{"compound": "NbF₄ + Cl channel of gas-phase NbF₄Cl dissociation", "method": "ωB97M-V//ωB97X-D3(BJ)", "remark": "not checked against measurements", "bond dissociation energy at 0 K [eV]": 3.53}
{"compound": "gas-phase dissociation TaCl5(NCMe) → TaCl5 + MeCN", "system": "NCMe: acetonitrile", "method": "ωB97M-V//ωB97X-D3(BJ)", "remark": "not checked against measurements", "bond dissociation energy at 0 K [eV]": 0.86}
{"compound": "SiFClBr + F channel of gas-phase SiF₂ClBr dissociation", "method": "ωB97M-V//ωB97X-D3(BJ)", "remark": "not checked against measurements", "bond dissociation energy at 0 K [eV]": 6.71}
{"compound": "the gas-phase dissociation Co(CO)(NO)(SMe2) → Co(CO)(NO) + Me2S", "method": "r2SCAN-D4//ωB97X-D3(BJ)", "remark": "not checked against measurements", "bond dissociation energy at 0 K [eV]": 1.50}
{"compound": "removal of CO from gaseous CoH(CO)₄ to leave CoH(CO)₃", "method": "r2SCAN-D4//ωB97X-D3(BJ)", "remark": "not checked against measurements", "bond dissociation energy at 0 K [eV]": 1.87}
{"compound": "SnH(OH)₂ + H channel of gas-phase SnH₂(OH)₂ dissociation", "method": "CCSD(T)//ωB97X-D3(BJ)", "remark": "not checked against measurements", "bond dissociation energy at 0 K [eV]": 3.13}
{"compound": "PO(OH) + O channel of gas-phase PO₂(OH) dissociation", "method": "B2GP-PLYP-D3(BJ)//ωB97X-D3(BJ)", "remark": "not checked against measurements", "bond dissociation energy at 0 K [eV]": 4.88}
{"compound": "gas-phase dissociation InF3(PMe3) → InF3 + PMe3", "method": "r2SCAN-D4//ωB97X-D3(BJ)", "remark": "not checked against measurements", "bond dissociation energy at 0 K [eV]": 1.68}
{"compound": "the gas-phase dissociation SiMe(OMe)3 → SiMe(OMe)2 + OCH3", "method": "CCSD(T)//ωB97X-D3(BJ)", "remark": "not checked against measurements", "bond dissociation energy at 0 K [eV]": 5.34}
{"compound": "the gas-phase dissociation Ni(EtCp)(OH) → Ni(EtCp) + OH", "method": "B2GP-PLYP-D3(BJ)//ωB97X-D3(BJ)", "remark": "not checked against measurements", "bond dissociation energy at 0 K [eV]": 3.56}
{"compound": "removal of C₂H₄ from gaseous InF₃(C₂H₄) to leave InF₃", "method": "ωB97M-V//ωB97X-D3(BJ)", "remark": "not checked against measurements", "bond dissociation energy at 0 K [eV]": 0.78}
{"compound": "removal of PH₃ from gaseous NiCl₂(PH₃) to leave NiCl₂", "method": "r2SCAN-D4//ωB97X-D3(BJ)", "remark": "not checked against measurements", "bond dissociation energy at 0 K [eV]": 0.89}